{"compound": "a-InGaZnO (In:Ga:Zn = 1:1:2)", "system": "In atom (with a share of the trapped electrons; neighbours O at 2.14, 2.17, 2.34 and 2.45 Å; nearest metal Zn at 2.62 Å; 1.8 Å from the defect) at an O vacancy (charge 0; the missing O was bonded to 2 In and 2 Zn; nearest metals Zn at 1.7 Å, In at 1.8 Å, In at 2.5 Å, Zn at 2.6 Å and Zn at 3.5 Å)", "method": "LAK on r²SCAN geometries", "remark": "such values missed their lab check, which had only other elements; a learned potential made the glass", "¹¹⁵In NQCC (C_Q) [MHz]": -363, "electric field gradient asymmetry parameter": 0.69}
{"compound": "β-silicon nitride", "space_group": "P63/m", "system": "Si-site Ta, total magnetic moment 0 μB for q = -1 and 1 μB for q = -2", "method": "HISS", "remark": "the spin is unsure; this method missed its lab check", "charge-state transition level (1−/2−) referenced to the VBM [eV]": 5.69, "charge-state transition level (1−/2−) under the CBM [eV]": 0.94}
{"compound": "a regular Zn-O bond near the interface of amorphous HfO2 on amorphous InGaZn4O7", "system": "0.2 Å into the amorphous HfO2 from interface 1, total charge 0, reaction: among the atoms of Zn-O + HF, a step that breaks Zn-O, Zn-O, Hf-O, Hf-F, Hf-O, Hf-O, Hf-F, Hf-O and O-H and forms Ga-O, Hf-O, Hf-O, Hf-O, Hf-F, Hf-F and O-H", "method": "RPBE", "remark": "one path at one site in one model; a more direct path may be much lower; not checked against measurements", "apparent reaction barrier measured from the isolated neutral site and gaseous HF [eV]": 1.44}
{"compound": "Mg3FeAl9Si5", "space_group": "P-62m", "system": "after r2SCAN structural relaxation", "method": "r²SCAN + Boltzmann transport with a constant mean free path", "remark": "not checked against measurements", "three-axis average of the transverse orbital MR at a field-mean free path product of 100 T nm [%]": 2.1, "three-axis average of the transverse orbital MR at a field-mean free path product of 1000 T nm [%]": 67, "ordinary (orbital) longitudinal magnetoresistance averaged over three axes at a field–mean-free-path product of 100 T nm [%]": 1.2, "ordinary (orbital) longitudinal magnetoresistance averaged over three axes at a field–mean-free-path product of 1000 T nm [%]": 22}
{"compound": "zinc blende indium phosphide", "space_group": "F-43m", "system": "In-site C, in the q = +1 charge state", "method": "PBEsol", "isotropic on-site force constant of C [eV/Å²]": 10.7}
{"compound": "cyclo[C(CH3)(SiCl)CHCHCHCH] adsorbed on Sc/Si-terminated ScSi(010) (axes c < a < b)", "method": "rev-vdW-DF2", "remark": "some starts fell apart, so it may be short-lived", "net atoms-in-molecules (AIM) charge of the adsorbate [e]": -1.67, "ΔΦ upon adsorption (1 adsorbate per 1.16 nm²) [eV]": 0.63, "top harmonic vibrational frequency of the adsorbed species [1/cm]": 3087}
{"compound": "SnMe(NMe2)3 adsorbed on bare Cu(111)", "system": "intact molecule, surface coverage 0.67 nm^-2", "method": "rev-vdW-DF2", "remark": "the same calculation in r2SCAN+rVV10 missed its lab check; at best metastable, as a reacted form is lower in r2SCAN+rVV10", "adsorbate binding energy E_b (more negative = stronger binding) [eV]": -2.07}
{"compound": "gaseous FeOBr2", "system": "name: dibromooxoiron", "method": "B2GP-PLYP-D3(BJ)//ωB97X-D3(BJ)", "remark": "not checked against measurements; spin-contaminated", "VIE [eV]": 10.42, "adiabatic ionisation energy to the rearranged cation [eV]": 8.90, "electron affinity at the fixed neutral geometry [eV]": 3.72, "adiabatic electron affinity [eV]": 4.62}
{"compound": "a shorted capacitor of wurtzite Al0.67Sc0.33N (0001) between Pt(111) electrodes", "system": "8 cation planes thick, ordered alloy with zigzag chains of the rarer cation, fcc Pt strained to fit the film, abrupt single-domain model, with 2/3 N added for each outermost cation at its top interface, at the bottom electrode", "method": "PBEsol with a finer k-mesh on r²SCAN+rVV10 geometries", "remark": "the same calculation in r2SCAN+rVV10 missed its lab check; an electrode reconstructed; includes any change in the interface's bonding", "Φ_n(P away from electrode) − Φ_n(P toward electrode) [eV]": -0.30}
{"compound": "a-InGaZnO (In:Ga:Zn = 2:1:1)", "system": "In atom (bonded to 5 O; 3.26 Å from the defect) at interstitial H (charge -1; as H on metal; nearest metals Ga at 1.6 Å, Zn at 2.4 Å, In at 2.7 Å, In at 3.3 Å and In at 3.3 Å)", "method": "r²SCAN", "remark": "not checked against measurements; a learned potential made the glass; usually not the lowest form at this charge; without the cell's charged background, about 0.2 eV higher per unit of positive charge; with the core hole its sign may differ", "In 1s binding energy shift in the initial-state approximation, relative to the In mean in the pristine film [eV]": -0.30, "In 1s binding energy shift in the initial-state approximation, relative to the same atom without the defect [eV]": 0.06}
{"compound": "zinc blende gallium arsenide", "system": "vacancy on the Ga sublattice neighboring As-site O, charge 0, spin 1, about Cs symmetry, nucleus: As with 3 Ga at 2.44 to 2.46 Å, with the most spin, mean of 2 alike", "method": "r²SCAN on HSE06 geometries", "⁷⁵As nuclear quadrupole coupling constant [MHz]": 52.7, "spin-up minus spin-down electron count in the atom's Voronoi cell [electrons]": 0.368}
{"compound": "amorphous form of Ga2O3", "system": "O atom (bonded to 3 Ga; 2.43 Å from the defect) at an O vacancy holding one H (charge +1; as H on metal; the missing O was bonded to 4 Ga; nearest metals Ga at 1.8 Å, Ga at 2.1 Å, Ga at 2.2 Å, Ga at 2.3 Å and Ga at 3.4 Å)", "method": "HSE06 on r²SCAN geometries", "remark": "such values missed their lab check; a learned potential made the glass; the sign means little, as η is near 1", "¹⁷O NMR quadrupolar coupling parameter C_Q [MHz]": -4.99}
{"compound": "reaction Ir(chd)* → Ir(cyclo[CH2CHCHCHCHCH])* + H* on Ir(211)", "system": "chd: 1,3-cyclohexadiene", "method": "harmonic transition-state theory on RPBE//rev-vdW-DF2", "remark": "the barrier may be far too high, as the path may not begin at the reactant's lowest pose", "log10 k_fwd (s⁻¹) at 200 °C": 6.4, "log10 k_fwd (s⁻¹) at 300 °C": 7.6, "log10 k_fwd (s⁻¹) at 400 °C": 8.4, "log10 of the reverse rate constant in s⁻¹ at 300 °C, per site at unit coverages": 2.4}
{"compound": "B3-type GaN with Yb at 8.33% cation-site occupancy", "system": "σ = 0, single SQS configuration, Ga44Yb4N48", "method": "r²SCAN+rVV10", "CN_eff(Ga)": 4.0, "average length of bonds to Ga [Å]": 1.951, "CN_eff(Yb)": 4.0, "average length of bonds to Yb [Å]": 2.158, "CN_eff(N)": 3.9, "average length of bonds to N [Å]": 1.960}
{"compound": "Na–Zn pair (neutral atoms, isolated)", "system": "lowest-energy state found, zero impact parameter, as a function of c.m. collision energy", "method": "scalar-relativistic ωB97M-V", "remark": "not checked against measurements", "minimum internuclear distance at a collision energy of 1000 eV [Å]": 0.4326, "minimum internuclear distance at a collision energy of 3000 eV [Å]": 0.2852}
{"compound": "nitrogen substituting for oxygen in amorphous gallium zinc oxide with Ga:Zn = 5:1", "system": "on a fourfold-coordinated O site with Ga (1.90, 1.92 Å) and Zn (2.01, 2.12 Å) neighbors in the defect-free host", "method": "r²SCAN", "remark": "a learned potential made the glass; not checked against measurements, and a related check on crystals missed; one site in one model", "O vacancy filling energy relative to ½N2 (q = 0 empty, q = -1 filled, E_F at the CBM, negative if exothermic) [eV]": -0.64, "O vacancy filling energy relative to ½N2 (q = +2 empty, q = -1 filled, E_F at the CBM, negative if exothermic) [eV]": -1.74}
{"compound": "Fd-3m silicon host with aluminum impurities at 3.12% occupancy of the Si site (1.5×10²¹ cm⁻³)", "system": "without spin-orbit coupling, periodic arrangement of neutral dopant atoms, undoped bulk r2SCAN cell dimensions", "method": "HSE06 on r²SCAN geometries", "remark": "not checked against measurements", "hole Fermi energy E_v − E_F of the undoped host at equal hole density in the rigid-band approximation [eV]": 0.394, "Fermi-level density of states N(E_F) for the same number of holes in rigid host bands [per eV per cm³]": 6.3e+21}
{"compound": "OH-terminated amorphous SiO2 (4.1 OH nm⁻²)", "system": "bis(cyclopentadienyl)dihydridomolybdenum adsorbed on a full inhibitor layer of bis(dimethylamino)dimethylsilane (bound by SiMe2(NMe2)2 + H* → SiC4H12N* + C2H7N; 2.1 per nm²), surface cell area 1.45 nm²", "method": "ωB97M-V//r²SCAN+rVV10", "remark": "not checked against measurements; one patch of a glass that a learned potential made; the slab has a lower form", "ΔE_ads for the molecularly adsorbed state (negative = stable) [eV]": -0.90}
{"compound": "gaseous ZnMe(CH2Ph)", "system": "name: (benzyl)(methyl)zinc", "method": "r²SCAN-D4//ωB97X-D3(BJ)", "remark": "this method's mean absolute error is over its lab check's limit", "VIE [eV]": 7.68}
{"compound": "the reaction CH2C(CH)CH2* → CH2C(C)CH2* + H* on N-terminated ε-TaN(10-11)", "method": "harmonic transition-state theory on r²SCAN+rVV10//rev-vdW-DF2", "remark": "the same calculation in rev-vdW-DF2 missed its lab check on barriers", "log10 k_fwd (s⁻¹) at 200 °C": 4.6, "log10 k_fwd (s⁻¹) at 300 °C": 6.1, "log10 k_fwd (s⁻¹) at 400 °C": 7.2, "log10 of the reverse rate constant in s⁻¹ at 300 °C, per site at unit coverages": 3.4}
{"compound": "Cl/Si(100) at a coverage of 1.7 nm⁻² (substrate initially bare with p(2×2) buckled dimers)", "system": "recoil ejection of Cl from the surface, 1.18 nm² slab at 0 K, outermost Cl launched along the outward normal, 1 bond to substrate Si", "method": "r²SCAN molecular dynamics", "remark": "not checked against measurements", "outward E_kin of Cl after escape (estimate for 5.063 eV recoil) [eV]": 0.06, "outward E_kin of Cl after escape (estimate for 6.027 eV recoil) [eV]": 1.33}
{"compound": "InGaZnO4 (amorphous, low density, 5.24 g/cm³)", "system": "In atom (bonded to 5 O at 2.09 to 2.17 Å), pristine structure from quench run 6", "method": "r²SCAN", "remark": "such values missed their lab check, which had only other elements; a learned potential made the glass", "¹¹⁵In NQCC (C_Q) [MHz]": -124, "electric field gradient asymmetry parameter": 0.87}
{"compound": "RhSi (rhodium silicide)", "space_group": "Pnma", "system": "(101) slab, outer planes as cut: Si/Si/Si/Si at depths of 0.0/0.5/1.6/2.0 Å, axes: 5.6 × 3.1 × 6.4 Å", "method": "RPBE//rev-vdW-DF2", "remark": "not checked against measurements; the surface reconstructs far from this termination", "vacuum work function [eV]": 4.69}
{"compound": "Cl_Se defect in a free-standing 1T-SnSe2 monolayer", "method": "rev-vdW-DF2", "favored charge state with the Fermi energy at the gap centre [e]": 1}
{"compound": "zinc blende SiGe", "system": "Si-site Cu, an ordered alloy, charge 0, spin 1/2, about Cs symmetry, nucleus: Ge with 1 Cu at 2.33 Å and 3 Si at 2.38 to 2.41 Å, 3.85 Å from the atom with the most spin", "method": "DD-PBE0 on HSE06 geometries", "remark": "not the lowest state that a search found; not HSE06's ground state; probably depends on the cell's size; a mean over unlike nuclei or directions; sensitive to the k-mesh; rough, as it's sensitive to the k-mesh; the isotropic part lacks core polarization", "isotropic ⁷³Ge hyperfine constant [MHz]": -19.1, "anisotropic ⁷³Ge hyperfine coupling constant b (A∥ = a + 2b) [MHz]": -3.62}
{"compound": "ZrF3(NH2) → ZrF3 + NH2 (gas phase)", "method": "PBE0-D3(BJ)//ωB97X-D3(BJ)", "remark": "not checked against measurements", "bond dissociation energy at 0 K [eV]": 4.25}
{"compound": "Dy2O3 (dysprosia)", "space_group": "Ia-3", "system": "Dy-site Y, Wyckoff site 8a, coordination number 6 with O ligands, mean distance 2.28 Å, optimal growth conditions for this dopant, elemental-referenced chemical potentials -0.22 eV (Y) and 0 eV (Dy)", "method": "r²SCAN with HSE06 band edges", "remark": "the guest's 4f shell is frozen; not checked against measurements", "formation energy (charge 0, Fermi level at VBM) [eV]": -0.02, "formation energy (charge -2, Fermi level at VBM) [eV]": 11.29, "formation energy with the Fermi level at midgap [eV]": -0.02}
{"compound": "a shorted capacitor of wurtzite Al0.75Y0.25N (0001) between Ta-ended TaN(111) electrodes", "system": "8 cation planes thick, ordered alloy with zigzag chains of the rarer cation, rock-salt TaN strained to fit the film, abrupt single-domain model", "method": "RPBE on r²SCAN+rVV10 geometries", "remark": "the same calculation in r2SCAN+rVV10 missed its lab check; the electrode is strained by up to 7.8%; an electrode reconstructed; includes any change in the interface's bonding", "Φ_n(P away from electrode) − Φ_n(P toward electrode) [eV]": -0.39}
{"compound": "reaction Al(C2H5)3* + RuF5* → Al(C2H5)3F* + RuF4* on the Al-terminated RuAl(100) surface", "method": "r²SCAN+rVV10//rev-vdW-DF2", "remark": "this method puts whole depositions too far uphill", "ΔE_rxn (species adsorbed separately) [eV]": -1.86}
{"compound": "the gas-phase reaction GaI → Ga + I", "method": "a collision-limit estimate on ωB97M-V//PBE0-D3(BJ)", "remark": "not checked against measurements; spin-orbit coupling is treated only roughly", "log10(k∞,max/s⁻¹) at 200 °C": -20.6, "log10(k∞,max/s⁻¹) at 300 °C": -14.5, "log10(k∞,max/s⁻¹) at 400 °C": -10.2}
{"compound": "clean W(110) surface", "system": "reaction Hf(NMe2)4 → C8H23HfN4* + H* (by C-H scission; Hf(NMe2)4 = tetrakis(dimethylamido)hafnium) at a full inhibitor layer of acetic acid (bound by AcOH → C2H3O2* + ½ H2; 7.4 per nm²), less one molecule per cell,, surface cell area 1.48 nm²", "method": "r²SCAN+rVV10", "remark": "not checked against measurements; a product has no bond to the surface, and might desorb", "ΔE_r for forming the adsorbed products from the non-interacting reactants [eV]": 0.87}
{"compound": "gaseous OsI2", "system": "name: osmium diiodide", "method": "CCSD(T)//ωB97X-D3(BJ)", "remark": "not checked against measurements; probably a little low, as the bonds to iodine come out too short", "electron affinity at the fixed neutral geometry [eV]": 2.80, "vertical photodetachment energy of the anion [eV]": 2.87}